formula & symmetry & case & theory & remark & result \\
\hline
In4Al3P7 & R3m & neutral aluminum vacancy (VAl) (site 2 of 3), 42-atom cell, from the pure elements & DFT (r2SCAN) & doubtful: a label or description may not fit the structure that was computed & energy of formation 4.77 eV \\
CaPdZnGa & R3m & (11-20) surface, 4.3 Å film & DFT (r2SCAN) & - & γ_surf 0.99 J/m^2 \\
Mg3ZrIr4 & Im-3m & neutral Mg vacancy, 32-atom cell, from the pure elements & hybrid DFT (HSE06) & doubtful: it includes the strain energy of another functional's geometry & energy of formation 4.06 eV \\
YHfZn6 & P-6m2 & - & r2SCAN-L & - & electronic DOS in a window of about ±0.4 eV centered on the Fermi energy 0.425 states/eV per atom \\
Y3ZrIr8 & Cm & substitutional scandium on the yttrium site (ScY) (next to 12 Ir, 1 Y and 3 Zr), 1 in 9 & hybrid DFT (HSE06) & - & electronic DOS in a window of about ±0.4 eV centered on the Fermi energy 0.508 states/eV per atom \\
Cu2GeS3 & Imm2 & substitutional gold on the germanium site (AuGe), 1 in 5 & DFT (r2SCAN) & - & substitution energy 1.29 eV \\
InGaSeTe & - & substitutional lead on the indium site (PbIn) in a sheet, 1 in 9 & HISS & doubtful & cell spin magnetic moment 1 Bohr magnetons \\
FePd6Zn5 & C2/m & (100) surface, 19.6 Å film & DFT (r2SCAN) & - & computed bandgap 0.00 eV \\
Ge-III & - & substitutional tungsten atom (WGe) (site 1 of 2), 1 in 48 & WC & doubtful: the moment doesn't fit the electron count, so bands are partly filled on this k-mesh & cell spin magnetic moment 1.745 Bohr magnetons; maximum atom-resolved spin moment 1.248 Bohr magnetons \\
AgIn4 & I4/m & (100) surface, 6.9 Å film & hybrid DFT (HSE06) & doubtful: it includes the strain energy of another functional's geometry & γ_surf 0.36 J/m^2 \\
CoPtNi2Al2 & P4mm & substitutional ruthenium on the cobalt site (RuCo), 1 in 4 & DFT (r2SCAN) & doubtful: the result may have an error that comes from the set-up or the analysis & doped-site bond distance d_avg, averaged over the 13 nearest neighbours 2.690 angstrom \\
Mg4Au2In & R-3m & (10-11) surface, 4.0 Å film & rev-vdW-DF2 & - & work function 3.37 eV \\
beta-OsP4 & - & - & DFT-LDA & doubtful: it includes the strain energy of another functional's geometry & formation enthalpy -0.46 eV per atom \\
Co3AuSn2 & P-3m1 & (10-10) surface, 3.7 Å film & DFT (r2SCAN) & - & spin polarization near the Fermi level -9.73 %; maximum atom-resolved spin moment 2.135 Bohr magnetons \\
TaNbCN & P3m1 & (11-20) surface, 4.5 Å film & MACE-MPA-0 (machine-learned potential) & - & γ_surf 2.48 J/m^2 \\
Sc2Zr2O7 & C2/m & (010) surface, 13.3 Å film & DFT (PBEsol) & - & electron affinity (EA) 2.92 eV \\
Sc4Si2TeSe & P2/m & - & vdW-DF3-opt1 & doubtful: it includes the strain energy of another functional's geometry & excess enthalpy over a mechanical mixture of R-3m Sc2SiTe and R-3m Sc2SiSe 17.18 meV/atom \\
TiNb & I4/mmm & (110) surface, 4.9 Å film & vdW-DF2 & - & work function 3.85 eV \\
MgGa2S2Se2 & P1 & - & hybrid DFT (HSE06) & - & unit cell dimension a 5.645 angstrom; unit-cell parameter b 5.677 angstrom; c lattice constant 6.556 angstrom; calculated density 3.794 g cm⁻³; mean NN distance 2.351 angstrom; Ga–neighbour distance averaged over the 4 closest atoms 2.354 angstrom \\
Co2Pd2Ni3 & R3m & (11-20) surface, 5.1 Å film & DFT (r2SCAN) & - & γ_surf 1.93 J/m^2 \\
Ga3Al2As5 & I-4m2 & (100) surface, 6.0 Å film & DFT (PBEsol) & - & γ_surf 0.79 J/m^2 \\
Na2SnF6 & P-31m & substitutional mercury on the sodium site (HgNa), 1 in 6 & DFT-LDA & - & computed width of the largest electronic gap close to EF 2.674 eV; computed electronic gap between occupied and empty levels 0.000 eV \\
ZrRu2Si2 & I4/mmm & - & vdW-DF-cx & - & electronic DOS in a window of about ±0.2 eV centered on the Fermi energy 0.404 states/eV per atom \\
VPtS4 & C2/m & neutral sulfur vacancy (Vac(S)) (next to 2 Pt and 1 V), 36-atom cell, from the pure elements & SevenNet-l3i5 (machine-learned potential) & doubtful: it includes the strain energy of another functional's geometry & energy of formation 0.64 eV \\